DFT results

We ran DFT (r2SCAN) on the N self-interstitial neighboring the N self-interstitial (N_i–N_i) in hexagonal GaN (in its lowest form at each charge) (remark: not checked against measurements) and found that its P_min (q = +2, EF at VBM), lowest principal value of the elastic dipole tensor Pij (P > 0 for expansion) is 10.0 eV, its middle eigenvalue of the elastic dipole tensor, charge state +2, EF at the valence band maximum (positive for lattice expansion) is 24.0 eV and its highest principal component of the elastic dipole tensor, P_max (charge state +2, Fermi level at the valence band maximum, positive for expansion of the host) is 44.7 eV. We ran r2SCAN on r2SCAN+rVV10 geometries on a surface Ni atom (bonded to 6 Al and 4 Ni, and to Mo of the adsorbate; 0.3 Å below the adsorbate-free surface's top heavy atom) beside intact adsorbed MoCl5 on clean NiAl(110) surface (coverage 1.08 per nm²) (remark: may be in another magnetic state) and found that its Bader charge on Ni in the ground state is -2.05 e, its Q_Bader of Ni (final state, incl. core-hole charge) is -1.33 e, its on-site spin magnetic moment μs of Ni (ground state, no core hole) is -0.14 μ_B and its local spin moment of Ni in the presence of the core hole is -0.02 μ_B. We ran HSE06+rVV10 on r2SCAN+rVV10 geometries on single Pb adatom on a free-standing h-BN monolayer containing a divacancy (remark: not checked against measurements; leaving the opening costs more) and found that its ΔE‡ for passage through the sheet, relative to the landing site is 2.27 eV. When the reaction Ge2H5* → GeH2* + GeH3* (decomposition of an adsorbed fragment; the group's GeH3 moves to a surface Si atom that is two bonds from its site, and its Ge atom bonds to a surface Si atom that is three or more bonds from its site) at the two atoms of one dimer (Si-Ge2H5 and Si-H) on otherwise clean silicon (001)-(2×1) surface (2.36 nm² cell) is calculated with r2SCAN+rVV10 (remark: this method missed its lab check on barriers; other bonds change too; the path was followed in a higher electronic state; the surface rearranged as it relaxed), the activation energy relative to the initial point of the path is 1.48 eV and the reverse barrier from an intermediate is 0.46 eV. When isolated Na atom on free-standing monolayer 1H-MoS2 containing a tilt grain boundary of misorientation angle 21.8° made of 5- and 7-membered rings with Mo-Mo homoelemental bonds (at the transition state for passing through) is calculated with r2SCAN+rVV10 (remark: the spin state depends on the k-mesh), the Hirshfeld-partitioned spin magnetization on Na is 0.01 μ_B and the total spin magnetic moment is 1 μ_B. We ran RPBE ΔSCF on r2SCAN+rVV10 geometries on a surface Mo atom (bonded to H and 10 Mo, and to 2 C of the adsorbate; 0.1 Å above the adsorbate-free surface's top heavy atom) beside intact adsorbed acetylacetone (enol) on clean Mo(110) surface (coverage 0.89 per nm²) (remark: its lab check passed, but had no case like this) and found that its Mo 3d5/2 core-level binding energy relative to EF (calibrated against one experimental peak) is 227.78 eV and its Mo 3d5/2 CLS relative to the substrate component is -0.11 eV. When the reaction SiH2Cl* + H* → SiH2* + HCl(g) (elimination from an adsorbed fragment; the group's Cl leaves with the other site's H) at neighbouring atoms of two dimers in one row (Ge-SiH2Cl and Ge-H) on otherwise H-saturated Ge(001)(2×1) (2.56 nm² cell) is calculated with transition-state theory on r2SCAN+rVV10 (remark: not checked against measurements; the products lie above the transition state), the log10 k (s⁻¹) for barrier crossing from the initial state of the path, 300 °C is -9.6, the log10 k (s⁻¹) for barrier crossing from the initial state of the path, 400 °C is -6.1 and the log10 k (s⁻¹) for barrier crossing from the initial state of the path, 500 °C is -3.6. When an In atom (bonded to 5 O; 3.13 Å from the defect) at an O vacancy (charge 0; the missing O was bonded to 2 In and 1 Zn; nearest metals In at 1.7 Å, Zn at 2.0 Å, In at 2.2 Å, In at 3.1 Å and Zn at 3.8 Å) in In-Zn-O in the amorphous phase (In:Zn at. ratio 1:1) is calculated with HSE06 on r2SCAN geometries (remark: such values missed their lab check, which had only other elements; a learned potential made the glass), the ¹¹⁵In quadrupolar coupling constant C_Q is -263 MHz. When the band of the symmetric C-H stretch of CH3 bonded to N (2 modes per cell) at the reacting site after the step O-H* + Mo(NtBu)2(NMe2)2 → O-Mo(NtBu)2(NMe2)* + HNMe2 on Q³ α-cristobalite SiO2(101) surface (4.9 SiOH nm⁻²) (1.6 nm² cell) is calculated with DFT (PBEsol) (remark: not checked against measurements; the product may have lower forms; rough, from few k-points), the in-plane infrared intensity Ix + Iy per cell is 140 km/mol. We ran DFT (LDA) on Dy-doped antipolar orthorhombic Pbca HfO2 with 12.5% Dy on the cation sites and 3.12% charge-compensating O vacancies on the O sites (stress-free, one quasi-random Hf28Dy4O62 cell) (remark: not checked against measurements) and found that its min(apc, bpc, cpc) is 5.000 Å, its bpc (apc ≤ bpc ≤ cpc) is 5.063 Å and its longest edge of the pseudocubic cell is 5.197 Å. We ran PBE0-D3(BJ)//ωB97X-D3(BJ) on the gas-phase dissociative ionization e⁻ + HfMe3 → HfMe2 + CH3⁺ + 2 e⁻ (remark: not checked against measurements; the spin-orbit correction may lower a closed shell slightly too much) and found that its thermochemical reaction threshold ΔE(0 K) is 13.13 eV. When the reaction Pt(PF3)4(g) + 1/3 Si3H8(g) → PtSi(s) + 4 PF3(g) + 4/3 H2(g) is calculated with ωB97M-V with measured sublimation enthalpies and rev-vdW-DF2's formation energy of the solid (remark: this method missed its lab check), the ΔH(298 K) of reaction is -0.17 eV. We ran r2SCAN+rVV10//rev-vdW-DF2 on NH3 adsorbed on Si-terminated ZrSi2(021) (axes c < a < b) (remark: the same calculation in rev-vdW-DF2 missed its lab check) and found that its adsorption energy (negative values indicate binding) is -1.02 eV. When InMe3 adsorbed on Si0.5Ge0.5(100), with OH on each dimer's Si and H on its Ge, on alternate sides of the row (coverage 0.82 per nm², intact) is calculated with rev-vdW-DF2//r2SCAN+rVV10 (remark: not checked against measurements; one random arrangement of the alloy; at best metastable, as a reacted form is lower in r2SCAN+rVV10), the E_ads (negative for stable adsorption) is -0.90 eV. We ran PBE0-D3(BJ) on gaseous BiCl2(OH) and found that its Bi-Cl bond distance, center to ligand is 2.435 Å, its Bi-O bond distance, center to ligand is 2.033 Å, its IAO charge on the central Bi is 1.28 e and its net atomic charge of the central bismuth atom by Bader partitioning is 1.67 e. When the reaction Cu(dmap)2* → Cu(CH3N(CH3)CH2CH(CH2)O)(dmap)* + H* on Al-terminated θ-CuAl2(001) precovered with 5.5 CH3 per nm² (1.83 nm² cell, dmap: 1-dimethylamino-2-propoxide) is calculated with r2SCAN+rVV10//rev-vdW-DF2 (remark: the same calculation in rev-vdW-DF2 missed its lab check on clean surfaces' barriers; the surface itself rearranges; the layer rearranges into a higher form than its reference, and a lower one may exist; it binds differently on the clean surface), the ETS(covered) − ETS(clean), both relative to the gas phase is 0.98 eV. We ran LAK on r2SCAN geometries on an O atom (bonded to 1 In, 1 Ga and 1 Zn at 1.84 to 2.01 Å) in amorphous oxide with a metal composition of In:Ga:Zn = 2:1:1 (defect-free, quenched sample 5) (remark: such values missed their lab check; a learned potential made the glass) and found that its ¹⁷O quadrupolar coupling constant C_Q is 5.31 MHz. We ran PBE0-D3(BJ)//ωB97X-D3(BJ) on the gas-phase dissociative electron attachment e⁻ + InBr3(SMe2) → InBr2(SMe2) + Br⁻ (remark: not checked against measurements) and found that its thermochemical reaction threshold ΔE(0 K) is 0.12 eV. When vanadium on B's site in free-standing monolayer h-BN is calculated with r2SCAN+rVV10+SOC (remark: such values missed their lab check), the (1+/0) level relative to the valence band maximum is 0.73 eV, the CTL (+1/0) w.r.t. vacuum is -5.31 eV, the (0/1-) level relative to the valence band maximum is 3.74 eV and the CTL (0/-1) w.r.t. vacuum is -2.30 eV. When Mg on Al's site next to interstitial H in α-Al2O3 [R-3c] (charge +1, spin 1/2, about C1 symmetry) is calculated with hybrid DFT (HSE06) (remark: this charge is never the stable one), the total spin-up minus spin-down population of the Al atoms is -0.02 electrons, the total spin-up minus spin-down population of the H atoms is 0.00 electrons, the total spin-up minus spin-down population of the Mg atoms is 0.00 electrons and the total spin-up minus spin-down population of the O atoms is 1.02 electrons. When a pair of neutral Mg and Y atoms in vacuum (lowest electronic state found, relative to the separate atoms) is calculated with scalar-relativistic Hartree-Fock (remark: not checked against measurements), the interatomic potential at 0.2 Å is 8871.2 eV, the interatomic potential at 0.25 Å is 5523.7 eV, the interatomic potential at 0.3 Å is 3601.9 eV, the interatomic potential at 0.35 Å is 2463.6 eV, the interatomic potential at 0.4 Å is 1761.4 eV and the interatomic potential at 0.45 Å is 1304.3 eV. When gaseous Ta(NtBu) (name: (tert-butylimido)tantalum) is calculated with ωB97M-V//ωB97X-D3(BJ) (remark: a ground state's spin is unsure; spin-contaminated), the cation energy change on optimisation from the neutral molecule's geometry is -0.06 eV. When a C atom (bonded to O and 2 C) of intact adsorbed acetone on bare Cu(111) (coverage 1.14 per nm²) is calculated with PBEsol ΔSCF on r2SCAN+rVV10 geometries, the C 1s core-level binding energy relative to EF (calibrated against one experimental peak) is 286.06 eV. We ran ωB97M-V//ωB97X-D3(BJ) on the gas-phase dissociation Mo(NtBu)2H2⁻ → Mo(NtBu)H2 + NtBu⁻ (remark: not checked against measurements; the double hybrid and the other functionals disagree) and found that its energy of dissociation at 0 K is 6.01 eV.